DFT results

cubic Ir4 Y1 Zr1 (F-43m, cubic)
functional: r²SCAN
field gradient Vzz (Ir): -21.9 ×10²¹ V/m²
field gradient's asymmetry (Ir): 0.00
quadrupole coupling size (Ir): 432 MHz
highest NQR line (Ir): 216 MHz